First-principles data

According to r2SCAN, Eu3Pt2 (space group R-3) has an EFG tensor eigenvalue Vzz for Pt of -13.8 ×10²¹ V/m² and a platinum electric field gradient (EFG) asymmetry parameter of 0.49.
At the DD-RSH-CAM level, a Si_{Zn} center in ZnSiSb2 (space group I-42d) (remark: further charges may be stable) shows a (0/+2) CTL above the VBM of 0.59 eV and a (0/+2) CTL below the CBM of 0.50 eV.
At the r2SCAN+rVV10 with HSE06 band edges level, orthorhombic BiVO4 (010) contacted by hexagonal TaB2 (0001) (remark: this method failed a lab check: a barrier's change between two metals on one substrate) shows an n-type SBH of 0.21 eV.
At the r2SCAN level, Ag2HgSiSe2S2 (space group Fmm2) shows an EFG tensor eigenvalue Vzz for Hg of 19.5 ×10²¹ V/m², a mercury electric field gradient (EFG) asymmetry parameter of 0.97, an absolute value of eQV_zz/h at the mercury nucleus of 183 MHz and a highest NQR transition frequency for Hg of 105 MHz.
According to r2SCAN, Ca3Al (space group Cmcm) has an EFG tensor eigenvalue Vzz for Al of 2.28 ×10²¹ V/m², an aluminum electric field gradient (EFG) asymmetry parameter of 0.85, an absolute value of eQV_zz/h at the aluminum nucleus of 8.07 MHz and a highest NQR transition frequency for Al of 2.19 MHz.
At the r2SCAN level, Zn3BeS4 (space group I-42m) shows a polaron mass for holes of 0.95 m₀.
According to r2SCAN, the 197Au Mössbauer spectrum of Sr8RhAgAu2 (space group P2/m) has a gold quadrupole splitting Δ of -0.24 mm/s, an EFG tensor eigenvalue Vzz for Au of -2.23 ×10²¹ V/m² and a gold electric field gradient (EFG) asymmetry parameter of 0.20.
According to r2SCAN+rVV10, Ba2Ni (space group C2/m) has an EFG tensor eigenvalue Vzz for Ni of 1.21 ×10²¹ V/m², a nickel electric field gradient (EFG) asymmetry parameter of 0.19, an absolute value of eQV_zz/h at the nickel nucleus of 4.74 MHz and a highest NQR transition frequency for Ni of 2.39 MHz.
At the r2SCAN with HSE06 band edges level, Mn on Hf's site in HfGe2O6 (space group C2/c) (in the growth that favours it most) (remark: further charges may be stable) shows a formation energy (charge 0, Fermi level at VBM) of 1.09 eV.
According to r2SCAN+rVV10 with HSE06 band edges, a Zr_{Mo} center in ZrMo2O8 (space group C2/m) (growth conditions giving the lowest defect formation energy) has a formation energy (charge +4, Fermi level at VBM) of -1.92 eV, a formation energy (charge +3, Fermi level at VBM) of -0.52 eV and a formation energy (charge +2, Fermi level at VBM) of 0.95 eV.
According to r2SCAN, Hf3Co8Au (space group P3m1) has an EFG tensor eigenvalue Vzz for Au of -0.03 ×10²¹ V/m².
According to r2SCAN, the 193Ir Mössbauer resonance in Li2PaIrO6 (space group R-3) has an iridium quadrupole splitting Δ of 3.15 mm/s, an EFG tensor eigenvalue Vzz for Ir of 20.3 ×10²¹ V/m² and an iridium electric field gradient (EFG) asymmetry parameter of 0.13.
According to r2SCAN with HSE06 band edges, a Ta_{Zr} center in o-Zr3N4 (Wyckoff position 4c at (0.07, 0.25, 0.12), chemical potentials set by the host's decomposition phases) (remark: further charges may be stable) has a formation energy (charge 0, Fermi level at VBM) of 0.36 eV.
At the r2SCAN level, ordered Na0.5Li1.5Ge (space group Pnma) shows a luminous transmittance T_lum for a 10 nm thin film of 59 %.
According to r2SCAN+rVV10 with HSE06 band edges, InSe (0001) (P63/mmc) contacted by TaN (10-10) (P-62m) (remark: this method failed a lab check: a barrier's change between two metals on one substrate) has an n-type SBH of 0.19 eV and a p-type SBH of 0.93 eV.
According to r2SCAN, the 193Ir Mössbauer resonance in YNiIrSi2 (space group I-4m2) has an iridium quadrupole splitting Δ of -1.70 mm/s, an EFG tensor eigenvalue Vzz for Ir of -11.0 ×10²¹ V/m² and an iridium electric field gradient (EFG) asymmetry parameter of 0.00.
At the r2SCAN+U level, Tb2Co(SO4)2(TeO3)2 (space group P-1) (T = 300 K) shows a phonon frequency at 90% of cumulative κ_lat (grain size 100 nm) of 197 cm⁻¹.
At the r2SCAN+rVV10 with HSE06 band edges level, GaSe on Bi2Te3 shows a barrier height for electrons going from Bi2Te3 to GaSe of 1.758 eV.
At the r2SCAN shifted to the HSE06 gap with spin–orbit coupling level, CsAu (space group Cmcm) shows a direct absorption onset at α = 10 μm⁻¹ of 1.58 eV and an α_dir(589 nm) of 26 per μm.
At the r2SCAN with HSE06 band edges level, a K_{i} center in β-Ga2O3 (growth conditions giving the lowest defect formation energy) shows a formation energy (charge +1, Fermi level at VBM) of 2.44 eV and a formation energy (charge 0, Fermi level at VBM) of 6.59 eV.
According to HSE06 with spin–orbit coupling, electrons in Ca3Ta2O8 (space group C2/c) (remark: The electrons are so heavy that they may hop rather than move in bands, which the calculation assumes) has a maximum power factor per unit relaxation time (PF/τ) at room temperature of 9.7 ×10¹⁰ W/(m K² s), a maximum power factor per unit relaxation time (PF/τ) at 600 K of 12 ×10¹⁰ W/(m K² s) and a maximum power factor per unit relaxation time (PF/τ) at 900 K of 12 ×10¹⁰ W/(m K² s).
At the r2SCAN with HSE06 band edges level, a Mn_{Mg} center in Mg2HgZnS4 (space group I-42m) (growth conditions giving the lowest defect formation energy) shows a formation energy (charge +3, Fermi level at VBM) of -0.30 eV, a formation energy (charge +2, Fermi level at VBM) of -0.59 eV, a formation energy (charge +1, Fermi level at VBM) of -0.50 eV and a formation energy (charge 0, Fermi level at VBM) of 0.02 eV.
At the r2SCAN level, CuCr4RhSe8 (space group F-43m) shows a mean net atomic charge of Cu from Bader analysis of 0.49 e, a mean net atomic charge of Cr from Bader analysis of 1.23 e, a mean net atomic charge of Rh from Bader analysis of 0.33 e and a mean net atomic charge of Se from Bader analysis of -0.72 e.
According to r2SCAN with HSE06 band edges, a Ca_{i} center in CaGe2O5 (space group P-1) (growth conditions giving the lowest defect formation energy) has a formation energy (charge +2, Fermi level at VBM) of -1.33 eV.